Computed values

* cadmium fluoride(110) (P42/mnm), 18.1 Å film: HSEsol+SOC theoretical band gap Eg 4.3 eV; vs experiment: bulk CdF2 (cubic fluorite, Fm-3m): band gap = 8.0 eV
* Mg1 N1 Sc2(11-20) (P63/mmc), 4.8 Å film: HSE06 theoretical band gap Eg 0.0 eV
* P1 Pd4(001) (I41/a), 5.6 Å film: HSE06 theoretical band gap Eg 0.0 eV
* Sc3Rh (Pnma), (010) surface, 8.4 Å film: HSE06 theoretical band gap Eg 0.0 eV; vs experiment: bulk Sc3Rh (phase not stated): band gap = 0 eV (a metal, no gap)
* Zr2WVC4 (R3m), (11-20) surface, 6.3 Å film: HSE06 theoretical band gap Eg 0.0 eV
* Au2 La2 Ni1(001) (C2/m), 10.5 Å film: WC theoretical band gap Eg 0.0 eV
* Ga2 Pt1 Zr1(001) (Pnma), 4.9 Å film: vdW-DF3-opt2 theoretical band gap Eg 0.0 eV
* GaB3N3P (P3m1), (11-20) surface, 4.3 Å film: HSE06 theoretical band gap Eg 1.3 eV